With r²SCAN, we obtain for Ga2 In1 Mg5 Y8 [Cmmm, #65] (close pair) a density of states within about 0.4 eV of the Fermi energy of 0.741 states/eV per atom and a defect pairing energy (negative when pairing is favourable) of 0.138 eV.

Calculations on ordered In0.25Ga0.75P [Pm-3m, #221] with HSE (remark: doubtful: the k-mesh, or the interpolation on it, may be too coarse) yield a density of states within about 0.4 eV of the Fermi energy of 0.414 states/eV per atom.